Calculated properties

pre-reactive complex in the gas-phase reaction of MoO2Br2 with Si(OH)(NH2)3 to give MoO(OSi(NH2)3)(OH)Br2, singlet; second reactant: a molecular model of a silanol on nitride; surface modeled: silicon nitride by ωB97M-V//ωB97X-D3(BJ) (remark: not checked against measurements) => ΔH(298 K) relative to separated reactants -79.6 kJ/mol
intermediate in the gas-phase ligand-exchange reaction MoOF4 + AlCl3 → MoOClF3 + AlCl2F, S = 0, new bonds formed and old bonds not yet broken by r²SCAN-D4//ωB97X-D3(BJ) (remark: not checked against measurements) => ΔH(298 K) relative to separated reactants -105.1 kJ/mol
product complex of the gas-phase ligand exchange Cu(P(CH3)3)(acac) + AlH3 → CuH(P(CH3)3) + AlH2(acac), singlet; acac: acetylacetonate by r²SCAN-D4//ωB97X-D3(BJ) (remark: not checked against measurements) => ΔH(298 K) relative to separated reactants -222.7 kJ/mol
reactant-complex minimum on the gas-phase potential energy surface for the oxidative addition RhCl(PF3)2 + Si2H6 → Rh(SiH3)2Cl(PF3)2, multiplicity = 1 by PW6B95-D3(BJ)//ωB97X-D3(BJ) (remark: not checked against measurements) => ΔH(298 K) relative to separated reactants -97.1 kJ/mol
TaBr4···SiH3Br product complex formed by gas-phase abstraction from TaBr5 by SiH3, in the doublet electronic state by PW6B95-D3(BJ)//ωB97X-D3(BJ) (remark: not checked against measurements; strong spin-orbit coupling is left out) => ΔH(298 K) relative to separated reactants -131.0 kJ/mol
initial complex formed by RhCl3 and Si2H6 en route to Rh(SiH3)Cl2 and SiH3Cl via gas-phase silylation, multiplicity = 1 by r²SCAN-D4//ωB97X-D3(BJ) (remark: not checked against measurements; a ground state's spin is unsure) => ΔH(298 K) relative to separated reactants -115.2 kJ/mol
reactant complex of the gas-phase ligand exchange Ru(EtCp)(dmpd) + Al(CH3)3 → Ru(EtCp)(CH3) + Al(dmpd)(CH3)2, singlet; dmpd: 2,4-dimethylpentadienyl by ωB97M-V//ωB97X-D3(BJ) (remark: not checked against measurements) => ΔH(298 K) relative to separated reactants -53.9 kJ/mol
the product complex of the gas-phase ligand exchange MoF6 + Zn(C2H5)2 → Mo(C2H5)F5 + Zn(C2H5)F, singlet by PW6B95-D3(BJ)//ωB97X-D3(BJ) (remark: not checked against measurements) => ΔH(298 K) relative to separated reactants -126.3 kJ/mol
the reactant complex of the gas-phase insertion GaF3 + SiCl2 → Ga(SiCl2F)F2, singlet by PW6B95-D3(BJ)//ωB97X-D3(BJ) (remark: not checked against measurements) => ΔH(298 K) relative to separated reactants -134.1 kJ/mol
SiCl3CH2CH3···AlH(C2H5)2 product complex formed by gas-phase ligand exchange between SiHCl3 and Al(C2H5)3, multiplicity = 1 by PW6B95-D3(BJ)//ωB97X-D3(BJ) (remark: not checked against measurements) => ΔH(298 K) relative to separated reactants -61.2 kJ/mol
the reactant complex of the gas-phase ligand exchange WH2Cp2 + AlH3 → WH3Cp + AlH2Cp, singlet by PW6B95-D3(BJ)//ωB97X-D3(BJ) (remark: not checked against measurements; strong spin-orbit coupling is left out) => ΔH(298 K) relative to separated reactants -105.3 kJ/mol
initial complex formed by MoBr4 and SiH4 en route to Mo(SiH3)Br3 and HBr via gas-phase silylation, triplet spin state by PW6B95-D3(BJ)//ωB97X-D3(BJ) (remark: not checked against measurements) => ΔH(298 K) relative to separated reactants -8.3 kJ/mol
reactant complex for gas-phase abstraction from InF3 by CH3 to give InF2 and CH3F, in the doublet electronic state by PBE0-D3(BJ)//ωB97X-D3(BJ) (remark: not checked against measurements) => ΔH(298 K) relative to separated reactants -52.6 kJ/mol
ScCl2I···AlClI2 product complex formed by gas-phase ligand exchange between ScCl3 and AlI3, multiplicity = 1 by ωB97M-V//ωB97X-D3(BJ) (remark: not checked against measurements) => ΔH(298 K) relative to separated reactants -154.3 kJ/mol
intermediate complex in the gas-phase conversion of Ir(CH2CHCH2)(CO)3 and Si2H6 into Ir(SiH3)(CO)3 and SiH3CH2CHCH2, on the singlet surface, with no reacting bonds present except the existing Ir–C and the new Ir–Si by PBE0-D3(BJ)//ωB97X-D3(BJ) (remark: not checked against measurements) => ΔH(298 K) relative to separated reactants -73.6 kJ/mol
complex of Hf(SiH3)F3 with HF resulting from gas-phase silyl group transfer between HfF4 and SiH4, multiplicity = 1 by r²SCAN-D4//ωB97X-D3(BJ) (remark: not checked against measurements) => ΔH(298 K) relative to separated reactants 179.3 kJ/mol
intermediate of the gas-phase oxidative addition Ru(C2H5)Cp(CO) + H2 → RuH2(C2H5)Cp(CO), S = 0, new bonds formed and old bonds not yet broken by r²SCAN-D4//ωB97X-D3(BJ) (remark: not checked against measurements) => ΔH(298 K) relative to separated reactants -41.1 kJ/mol
reactant complex of the gas-phase oxidative addition Pt(acac)2 + HCl → PtH(acac)2Cl, singlet; acac: acetylacetonate by r²SCAN-D4//ωB97X-D3(BJ) (remark: not checked against measurements) => ΔH(298 K) relative to separated reactants -30.2 kJ/mol
intermediate in the gas-phase ligand-exchange reaction InF3 + BH3 → InHF2 + BH2F, S = 0, new bonds formed and old bonds not yet broken by PBE0-D3(BJ)//ωB97X-D3(BJ) (remark: not checked against measurements) => ΔH(298 K) relative to separated reactants -133.0 kJ/mol
reactant complex of the gas-phase abstraction Cu(iPr-amd) + CH3 → Cu(CH3CH(CH2)NC(CH3)NCH(CH3)CH3) + CH4, doublet; iPr-amd: N,N'-diisopropylacetamidinate by PBE0-D3(BJ)//ωB97X-D3(BJ) (remark: not checked against measurements) => ΔH(298 K) relative to separated reactants -169.9 kJ/mol
gas-phase encounter complex of Al(CH3)3 and Si(NH2)4 leading to Al(CH3)2(NH2) and Si(CH3)(NH2)3, singlet; second reactant: a molecular model of an amino group; surface modeled: silicon nitride by ωB97M-V//ωB97X-D3(BJ) (remark: not checked against measurements) => ΔH(298 K) relative to separated reactants -104.3 kJ/mol
gas-phase encounter complex of SiCl3(CH2CH2CH3) and Si(NH2)(OSiH3)3 leading to SiCl2(NH2)(CH2CH2CH3) and SiCl(OSiH3)3, singlet; second reactant: a molecular model of an amino group on oxide; surface modeled: silicon oxynitride by ωB97M-V//ωB97X-D3(BJ) (remark: not checked against measurements) => ΔH(298 K) relative to separated reactants -25.2 kJ/mol
AlH(C2H5)2···BH2CH2CH3 product complex formed by gas-phase ligand exchange between Al(C2H5)3 and BH3, multiplicity = 1 by r²SCAN-D4//ωB97X-D3(BJ) (remark: not checked against measurements) => ΔH(298 K) relative to separated reactants -181.3 kJ/mol
the reactant complex of the gas-phase abstraction YCl3 + H → YCl2 + HCl, doublet by PW6B95-D3(BJ)//ωB97X-D3(BJ) (remark: not checked against measurements) => ΔH(298 K) relative to separated reactants -19.1 kJ/mol
In(CH3)3···H pre-reaction complex for gas-phase abstraction leading to In(CH2)(CH3)2 + H2, in the doublet electronic state by ωB97M-V//ωB97X-D3(BJ) (remark: not checked against measurements) => ΔH(298 K) relative to separated reactants -50.7 kJ/mol
product complex of the gas-phase reaction Si(CH3)2(N(CH3)2)2 + Si(O)(OSiH3)3 → Si(CH2)(CH3)(N(CH3)2)2 + Si(OH)(OSiH3)3, doublet; second reactant: a molecular model of a non-bridging oxygen, which is an Si-O radical; surface modeled: silica by r²SCAN-D4//ωB97X-D3(BJ) (remark: not checked against measurements) => ΔH(298 K) relative to separated reactants -140.3 kJ/mol
reactant-complex minimum on the gas-phase potential energy surface for the oxidative addition CuCl + HCl → CuHCl2, multiplicity = 1 by PW6B95-D3(BJ)//ωB97X-D3(BJ) (remark: not checked against measurements) => ΔH(298 K) relative to separated reactants -76.1 kJ/mol
the reactant complex of the gas-phase oxidative addition RhCl(CO)2 + H2O → RhH(OH)Cl(CO)2, singlet by ωB97M-V//ωB97X-D3(BJ) (remark: not checked against measurements) => ΔH(298 K) relative to separated reactants -107.6 kJ/mol
encounter complex of SiCl3(CH2CH2CH3) and Si(OCH3)(OSiH3)3 on the gas-phase pathway to Si(OSiH3)3(OSiCl2(CH2CH2CH3)) and CH3Cl, singlet; second reactant: a molecular model of a methoxy group; surface modeled: silica by PBE0-D3(BJ)//ωB97X-D3(BJ) (remark: not checked against measurements) => ΔH(298 K) relative to separated reactants -27.0 kJ/mol
product complex of the gas-phase ligand exchange Ni(CH2CHCH2)Cp + AlH3 → NiH(CH2CHCH2) + AlH2Cp, multiplicity = 1 by PBE0-D3(BJ)//ωB97X-D3(BJ) (remark: not checked against measurements) => ΔH(298 K) relative to separated reactants -123.4 kJ/mol
MoHF5···Al(CH3)2F product complex formed by gas-phase ligand exchange between MoF6 and AlH(CH3)2, multiplicity = 1 by ωB97M-V//ωB97X-D3(BJ) (remark: not checked against measurements) => ΔH(298 K) relative to separated reactants -224.1 kJ/mol
reactant complex of the gas-phase protolysis Co(tmeda)Cl2 + CH3OH → Co(tmeda)(CH3O)Cl + HCl, quartet; tmeda: tetramethylethylenediamine by r²SCAN-D4//ωB97X-D3(BJ) (remark: not checked against measurements) => ΔH(298 K) relative to separated reactants -44.8 kJ/mol